crystal	symmetry	system	functional	remark	result
polar orthorhombic (Pca21) Hf0.5Zr0.5O2	-	(111) film at -3% biaxial strain, one quasi-random Hf16Zr16O64 cell, single domain, axis 1 the long one and 3 along the polarization as counted from fluorite	DFT-LDA	not checked against measurements	elastic constant C44 95 GPa; elastic constant C55 109 GPa; elastic constant C66 149 GPa
4H-SiC (P63mc) with Al on 2.78% of the C sites (1.3×10²¹ cm⁻³)	-	periodic array of neutral dopants, site beside 4 Si (quasi-cubic), at the undoped r2SCAN lattice, site symmetry 3m, no spin-orbit coupling	HSE06 on r2SCAN geometries	not checked against measurements; another form is close in energy, and other methods may prefer it; one dopant per cell can't show mixed charge states	number of free charge carriers in the host bands per impurity atom 0.00
clean (110) facet of W	-	reaction MoOCl4 → MoOCl3* + Cl* at a full inhibitor layer of butanethiol (bound by BuSH → C4H9* + S* + ½ H2; 2.7 per nm²), less one molecule per cell,, at a gas pressure of 10 Pa, in a 1.48 nm² simulation cell	transition-state theory on optB88-vdW//r2SCAN+rVV10	not checked against measurements; with estimated vibrations	Arrhenius activation energy of the reaction from the adsorbed state at 400 °C 0.21 eV; base-10 logarithm of the unimolecular rate constant from the adsorbed state in s⁻¹ at 400 °C 11.6; lg(rf / s⁻¹) per site, reverse reaction excluded, T = 400 °C 4.1
L21 GaTiNi2	-	r2SCAN-relaxed structure	PBEsol + Boltzmann transport with a constant mean free path	not checked against measurements; the lattice has imaginary phonons at 295 K in one or more functionals	[ρ(B) − ρ(0)]/ρ(0) (orbital, B ⊥ J, mean of three axes, Bλ = 100 T nm) 1.3 %; [ρ(B) − ρ(0)]/ρ(0) (orbital, B ⊥ J, mean of three axes, Bλ = 1000 T nm) 36 %; orbital contribution to the longitudinal magnetoresistance at Bλ = 100 T nm, averaged over x, y and z 0.86 %; orbital contribution to the longitudinal magnetoresistance at Bλ = 1000 T nm, averaged over x, y and z 13 %
Ge on Zn's site near the interface of amorphous Al2O3 on amorphous InGaZn4O7	-	2.3 Å into the amorphous InGaZn4O7 from interface 1	TASK	one site in one model; shallow levels aren't counted	thermodynamically stable charge state for all Fermi levels in the gap of amorphous InGaZn4O7 2 e
amorphous indium gallium zinc oxide with an atomic ratio of In:Ga:Zn = 4:2:3	-	In atom (bonded to 6 O; 3.97 Å from the defect) at an O vacancy holding two H (charge 0; as two H on metals; the missing O was bonded to 3 In and 1 Zn; nearest metals Zn at 2.1 Å, In at 2.2 Å, In at 2.3 Å, In at 2.5 Å and Zn at 3.1 Å)	r²SCAN	not checked against measurements; a learned potential made the glass; with the core hole its sign may differ	ΔEB(In 1s, initial state) with respect to the pristine-film In average -0.13 eV; ΔEB(In 1s, initial state) with respect to the same site in the defect-free cell 0.07 eV
orthorhombic palladium monosilicide	Pnma, No. 62	Si antisite on the Pd site	RPBE + dilute-defect thermodynamics	not checked against measurements	apparent defect formation energy at 300 °C, stoichiometric composition 1.25 eV; effective formation energy at 300 °C with 0.2 at.% excess Pd 2.75 eV; effective formation energy at 300 °C with 0.2 at.% excess Si -0.01 eV
wurtzite GaN with In on 33.3% of the cation sites	-	(0001) film at -1% biaxial strain, one quasi-random Ga32In16N48 cell, lowest unconstrained path found for polarization reversal in 48 formula units	r²SCAN	not checked against measurements	energy barrier to polarisation reversal, ΔEb 107.8 meV per formula unit
low-density amorphous InGaZnO4 (5.24 g/cm³)	-	In atom (with a share of the trapped electrons; neighbours O at 2.16, 2.25, 2.30 and 2.39 Å; nearest metal In at 3.04 Å; 5.12 Å from the defect) at an O vacancy holding one H (charge -1; as H on metal; the missing O was bonded to 1 In, 1 Ga and 1 Zn; nearest metals Ga at 1.8 Å, Zn at 2.1 Å, In at 2.3 Å, Zn at 2.9 Å and Zn at 3.2 Å)	HSE06 on r2SCAN geometries	such values missed their lab check, which had only other elements; a learned potential made the glass; it may ionize in a larger cell; metals trap two of the electrons, and in HSE06 such forms are almost never as stable as charge +1	¹¹⁵In NMR quadrupolar coupling parameter C_Q -212 MHz; asymmetry parameter of the nuclear quadrupole interaction 0.40
gaseous InCl2(NMe3)	-	name: dichloro(trimethylamine)indium	ωB97M-V//ωB97X-D3(BJ)	-	cation relaxation energy (E_relaxed − E_neutral geometry) -1.06 eV; change in anion energy upon geometry optimization from the neutral structure -0.82 eV
Ga2O3 with an amorphous structure	-	O atom (bonded to 3 Ga at 1.86 to 1.92 Å), quenched structure 4, no defects	LAK on r2SCAN geometries	such values missed their lab check; a learned potential made the glass	C_Q(¹⁷O) 5.93 MHz
SiBr* dissociation to Br* and Si* on the Mo(110) surface	-	-	harmonic transition-state theory on RPBE//rev-vdW-DF2	the saddle is mainly another motion than the bond's breaking	log10 of the rate constant of the forward reaction in s⁻¹ at 200 °C 8.3; log10 of the rate constant of the forward reaction in s⁻¹ at 300 °C 9.0; log10 of the rate constant of the forward reaction in s⁻¹ at 400 °C 9.4; base-10 logarithm of the per-site reverse rate constant in s⁻¹ at 300 °C and unit coverages 3.5